Simulation summary

compound & case & theory & remark & emission width at 0 K (hole capture at charge +1) [eV] \\
\hline
m-hafnium oxide & arsenic dopant on an oxygen site (AsO), O site in a shell of 3 Hf, mean radius 2.08 Å, charge states +2 and +1 with net moments of 1 μB and 0 μB respectively, the +1 state being metastable & DFT-r2SCAN & it has rearranged away from the named sites; one charge is never the lowest (negative U); the host also self-traps holes; such values missed their lab check & 0.48 \\